First-principles data

Formula; Case; Theory; Remark; Result
clean Si(100)-p(2×2) asymmetric-dimer surface after addition of 13.5 F/nm²; one impact of a neutral 25 eV Kr atom, 0° incidence, line of flight 0.72 Å from F located 1.0 Å above the top and 1.81 Å from Si located 0.2 Å under the top, surface temperature 0 K; r2SCAN molecular dynamics; "not checked against measurements; one trajectory, not a mean"; "θ_out of reflected Kr w.r.t. the surface normal 37 deg; scattering angle of reflected Kr relative to the incident direction 143 deg"
monoclinic ZrO₂; tantalum-magnesium pair (Ta_Zr–Mg_Zr), charge 0, spin 1/2, about C1 symmetry, nucleus: Zr with 7 O at 2.03 to 2.27 Å, 2.2 Å from the atom with the most spin; HSE; "this charge is never the stable one; the isotropic part is numerically unsure by about 3 MHz; the isotropic part lacks core polarization"; isotropic component of the ⁹¹Zr hyperfine tensor 11.1 MHz